According to r²SCAN+rVV10, the point defect Ba_Mo in molybdenite (MoS2) (P6_3/mmc) has a nearest-neighbour distance d_NN of Ba (neighbour: S), charge +1 of 2.64 angstrom, a barium displacement from the lattice site in the +1 charge state of 1.10 angstrom, a nearest-neighbour distance d_NN of Ba (neighbour: S), charge -2 of 2.76 angstrom and a barium displacement from the lattice site in the -2 charge state of 0.06 angstrom. At the LAK ΔSCF on r²SCAN geometries level, an O atom (neighbours Ga at 1.92 Å (which has 5 O), In at 2.15 Å (6 O), In at 2.22 Å (6 O), In at 2.28 Å (6 O)) in amorphous oxide of In and Ga in the atomic ratio 1:1 (no defects, quench #1) (remark: not checked against measurements; a learned potential made the glass) shows an O 1s binding energy relative to the average for oxygen in the defect-free film of 0.03 eV. At the r²SCAN ΔSCF on HSE06 geometries level, an O atom (bonded to 2 Ga at 1.88 to 1.98 Å and 1 Zn at 1.97 Å; 2.9 Å from the defect's centre; 2.6 Å into the amorphous InGaZnO4 from the interface) at a Ga vacancy with added 2 H (charge -1; 2.0 Å into the amorphous InGaZnO4 from the interface) in a stack of a-Al2O3 on a-InGaZnO4 (remark: atoms' shifts narrowly missed their lab check; one small model of the interface; includes a wider rearrangement of the stack; a lower structure may be missing) shows a ΔBE (O 1s, same atom, with defect minus without) of -0.41 eV. At the rev-vdW-DF2 level, the reaction Sc(CH3C(O)CHC(CH2)O)(acac)* → Sc(acac)* + CH3C(O)CHC(CH2)O* on Al/Sc-terminated Al3Sc(111) (acac: acetylacetonate) (remark: this method puts whole depositions too far uphill) shows a reaction energy for separately adsorbed reactants and products of 0.72 eV. At the ωB97X-D3(BJ) level, the Al(CH3)2Cl···HCOOH precursor complex on the gas-phase protolysis pathway to Al(HCOO)(CH3)Cl + CH4 (spin singlet) shows an Al-C bond length (bond that breaks during the reaction) of 1.95 angstrom, a Mayer bond order (MBO) of the Al–C bond cleaved during the reaction of 1.08, a H-O bond length (bond that breaks during the reaction) of 1.01 angstrom, a Mayer bond order (MBO) of the H–O bond cleaved during the reaction of 0.83, an Al–O distance (bond formed in the reaction) of 1.94 angstrom and a MBO of the Al–O bond that forms in the reaction of 0.50. At the transition-state theory with Eckart tunneling on ωB97M-V//ωB97X-D3(BJ) level, the gas-phase reaction SiHCl3 + HN(CH3)2 → SiCl3N(CH3)2 + H2 (remark: this method missed its lab check on rates) shows a log10(k_∞/k_coll) at 100 °C of -21.9, a log10(k_∞/k_coll) at 200 °C of -18.6, a log10(k_∞/k_coll) at 300 °C of -16.4 and a log10(k_∞/k_coll) at 400 °C of -14.7. According to scalar-relativistic r²SCAN, a neutral Be atom interacting with a neutral Se atom in vacuum (collision: head-on, energy: CM frame, electronic state: lowest found) (remark: not checked against measurements) has a minimum internuclear distance at a collision energy of 1 eV of 1.423 angstrom, a minimum internuclear distance at a collision energy of 3 eV of 1.356 angstrom, a minimum internuclear distance at a collision energy of 10 eV of 1.209 angstrom, a minimum internuclear distance at a collision energy of 30 eV of 0.992 angstrom, a minimum internuclear distance at a collision energy of 100 eV of 0.715 angstrom and a minimum internuclear distance at a collision energy of 300 eV of 0.511 angstrom. According to PBEsol, Pca21-phase HfO2 with yttrium on 6.25% of its cation sites, 1.56% of its O sites vacant to compensate and a further 1.56% vacant without compensation (cell relaxed to zero stress, single Hf30Y2O62 SQS, all units switched together via the tetragonal structure) (remark: the same calculation in r2SCAN+rVV10 missed its lab check; real films switch at far lower fields) has a theoretical intrinsic coercivity from the steepest slope of the polarization-reversal path, forward of 14.8 MV/cm and an intrinsic coercive field from the maximum slope of the switching path, backward of 12.6 MV/cm. At the r2SCAN level, a Ga atom (neighbours O at 1.88, 1.90, 1.94 and 2.13 Å; nearest metal In at 3.00 Å; 1.93 Å from the defect) at an O vacancy (charge +1; the missing O was bonded to 1 In and 2 Ga; nearest metals Ga at 1.5 Å, Ga at 1.9 Å, In at 2.4 Å, Ga at 3.5 Å and Ga at 3.5 Å) in amorphous oxide of In and Ga in the atomic ratio 1:2 (remark: not checked against measurements; a learned potential made the glass; this method's Ga and In couplings were 30 to 70% too small in two measured radicals; the isotropic part lacks core polarization; this form is never the stable one in HSE06) shows a ⁶⁹Ga isotropic HFC constant of 501 MHz, a principal hyperfine parameter A_ii(⁶⁹Ga), smallest by absolute value of 469 MHz, a ⁶⁹Ga hyperfine principal value (intermediate in magnitude) of 472 MHz and a ⁶⁹Ga hyperfine tensor eigenvalue of greatest magnitude of 563 MHz. At the r²SCAN + Landauer transport level, Ta at the Σ9 (221)[1-10] symmetric tilt boundary in face-centred cubic Cu (substituted for Cu, areal solute concentration 2.61 atoms/nm²) (remark: this method missed its lab check on pure metals' clean boundaries; may not be converged) shows a solute-induced increase in specific grain boundary resistance of 0.546 fΩ m², a RA of 0.795 fΩ m², a mean electron reflection probability of 47.6 % and a conductance per area from the Landauer formula of 0.5981 ×10¹⁵ S/m². According to ωB97X-D3(BJ), gaseous GaFCl2⁻ (doublet, anion of: dichlorofluorogallium) has an E_ZPE of 0.103 eV. According to PBE0-D3(BJ)//ωB97X-D3(BJ), the gas-phase dissociative ionization e⁻ + GaMe2(OSiH3) → GaMe2⁺ + SiH3O + 2 e⁻ (remark: not checked against measurements) has a thermodynamic energy threshold E_thr at 0 K of 10.64 eV. At the RPBE-D3//r²SCAN+rVV10 level, AlCl3 adsorbed on bare MgO(100) (coverage 0.71 per nm², intact) (remark: not checked against measurements) shows an adsorption energy per half Al2Cl6 molecule consumed, free Al2Cl6 as reference of -2.16 eV. According to scalar-relativistic r²SCAN, a neutral P atom interacting with a neutral Hf atom in vacuum (most stable electronic state found) has an E_HOMO at R = 0.6 Å of -4.47 eV, an E_HOMO at R = 0.7 Å of -4.83 eV, an E_HOMO at R = 0.8 Å of -4.35 eV, an E_HOMO at R = 0.9 Å of -3.25 eV, an E_HOMO at R = 1 Å of -4.26 eV and an E_HOMO at R = 1.1 Å of -3.79 eV. At the rev-vdW-DF2//r²SCAN+rVV10 level, the reaction Ru(dmbd)(CO)3 → C9H9O3Ru* + H* (by C-H scission; Ru(dmbd)(CO)3 = tricarbonyl(2,3-dimethylbutadiene)ruthenium) at a full inhibitor layer of aniline (bound by aniline → C6H6N* + ½ H2; 1.9 per nm²) on clean (0001) facet of Ru (1.57 nm² of surface per supercell) (remark: not checked against measurements; other bonds change too) shows an adsorbed-product state energy with respect to the isolated reactants of -2.37 eV. At the RPBE on r²SCAN+rVV10 geometries level, isolated Re atom on a suspended pristine 1T-TiS2 monolayer (remark: not checked against measurements) shows an activation energy for penetration of the sheet from its lowest-energy site of 1.66 eV.